| compound | symmetry | method | remark | average distance from Zn to its 2 nearest neighbors [Å] |
|---|---|---|---|---|
| Mn₃ZnCo₂Ga₂N₂ | Fmmm | DFT-PBE | doubtful | 2.066 |